DFT results

Q: What does mTASK give for Sn2Pd2Ba (P4/nmm)?
A: The calculated band gap is 0.00 eV.

Q: What does DFT-HSE06 give for SrSbO2Cl (Cmcm)?
A: The calculated band gap is 4.17 eV.

Task: estimate the DFT-HSE06 result for CrLiGe2O6 (C2/c).
Answer: calculated band gap 4.58 eV

Q: What does DFT-HSE06 give for a (11-20) slab of In2CuNi2 (thickness t ≈ 8 Å (ordered-cell indices), Sn substitution at the outermost In sites)?
A: The calculated band gap is 0.00 eV.

Q: What does HSE06+D3 give for InSeF (C2/m)?
A: The calculated band gap is 2.19 eV.

Task: estimate the DFT-HSE06 result for a (0001) slab of Sn2Sc6O (P-3m1) (15.3 Å thick film).
Answer: calculated band gap 0.00 eV

Q: What does DFT-HSE06 give for a (010) slab of NbYN2 (Pnma) (8.1 Å thick film)?
A: The calculated band gap is 0.00 eV.

Q: What does rev-vdW-DF2 give for a 2D slab of SnTi2ZrSe8 (P2/m) (1 monolayer)?
A: The calculated band gap is 0.00 eV.

Task: estimate the HSE12s result for a (11-20) slab of Ga2Ni2LaMg (P-3m1) (4.2 Å thick film).
Answer: calculated band gap 0.00 eV

Q: What does HSEsol give for a (010) slab of CuPtLa3 (C2/m) (8.1 Å thick film)?
A: The calculated band gap is 0.00 eV.

Task: estimate the r²SCAN+SOC result for zinc(II) selenide (ZnSe) (Cmc2_1).
Answer: calculated band gap 1.80 eV
As measured, ZnSe (F-43m) has a band gap of 2.7 eV (p-type).

Task: estimate the DFT-PBEsol result for chalcopyrite silver aluminum disulfide (I-42d).
Answer: calculated band gap 1.83 eV
When it is measured, the band gap is 3.13 eV (chalcopyrite).